Substitutional Tl in Si (charge 0, spin 1/2, about C3v symmetry, nucleus: Si with 3 Si at 2.33 Å and 1 Tl at 2.64 Å, with the most spin) was studied in HSE06 (remark: probably depends on the cell's size; the isotropic part lacks core polarization), where its ²⁹Si principal hyperfine coupling constant (smallest in magnitude) equals -10.5 MHz, its ²⁹Si A-tensor principal component of second-largest magnitude equals -10.5 MHz and its silicon-29 hyperfine interaction along the principal axis of strongest coupling equals -94.1 MHz.